Computed values

Experimentally, ScNi2Si2 (I4/mmm) has a = 3.806, c = 9.579 Å (tetragonal). Calculations on ScNi₂Si₂ [I4/mmm] with DFT-r2SCAN yield a ρ of 5.293 g/cm³, a ⟨dNN⟩ of 2.390 angstrom, a length of lattice vector a of 3.795 angstrom, a lattice parameter c of 9.523 angstrom and a Ni-site bond length averaged over the 4 nearest neighbours of 2.256 angstrom.
With DFT-r2SCAN, we obtain for Ag2InGaO4 [Pmma] a minimum optical phonon frequency ω_min at the Γ point (imaginary modes negative) of 28.02 1/cm.
With DFT-HSE06, we obtain for Ba4SbI2Cl3 [Cm] a volume per atom of 44.6 Å³ per atom.
With BEEF-vdW, we obtain for Cu₂Pt [Cmcm] a volume per atom of 13.6 Å³ per atom.
Calculations on Pt₂Cu₂AsPS₄ [Cm] with DFT-r2SCAN yield a ρ of 7.321 g/cm³, a ⟨dNN⟩ of 2.251 angstrom, a length of lattice vector a of 15.76 angstrom, a unit cell dimension b of 3.726 angstrom, a lattice parameter c of 5.805 angstrom and an interaxial angle β in the conventional cell of 90.39 degrees.
Calculations on Hf2CSb [P63/mmc] with MACE-MPA-0 (machine-learned potential) yield a bulk modulus of 174 GPa.
Measurements on Sb2S3 (Pnma) find a band gap of 1.7 eV (antimonite). Calculations on stibnite (antimony trisulfide) with evGW@r²SCAN yield a calculated energy band gap of 1.80 eV.
Calculations on Li₂LaScTe₄ [P2/m] with DD-RSH-CAM yield a calculated energy band gap of 1.65 eV.
With DFT-r2SCAN, we obtain for In6NP4As [R3] a length of lattice vector a of 7.066 angstrom, a lattice parameter c of 20.05 angstrom, a ρ of 5.183 g/cm³, a ⟨dNN⟩ of 2.402 angstrom, a d_min(P–first shell) of 2.511 angstrom and a distance from P to its farthest first-shell neighbor of 2.576 angstrom.
Calculations on LuMgNO [P4/mmm] (ε_biax = +1% in the (110) plane) with DFT-PBEsol (remark: doubtful) yield a mean electronic dielectric constant ε∞ of 7.419 and a directionally averaged long-wavelength refractive index of 2.724.
With r²SCAN-L, we obtain for Mg₂CdZnO₄ [R3m] a volume per atom of 10.4 Å³ per atom.
With DFT-r2SCAN, we obtain for 2H-Si₀.₅Ge₀.₅ (ε_biax = +2.4% in the (0001) plane) a ΔE vs. the undeformed cell of 15.51 meV per atom and a mean in-plane stress σ∥ (positive = tensile) of 4.779 GPa.
With DFT-r2SCAN, we obtain for ScHfV₂P₂ [I4mm] an E_f of -1.18 eV atom⁻¹.
With AM05, we obtain for Mg₂Zn₃S₃Te₂ [R3m] ([11̄00] axis strained uniaxially by +1%) a volume per atom of 24.8 Å³ per atom.
With DFT-PBEsol, we obtain for LuZnGa2 [P4/mmm] a ρ(300 K) of 11.6 uOhm cm.
Calculations on Li₃PSe₃S [Cm] with DFT-HSE06 yield a calculated energy band gap of 3.12 eV.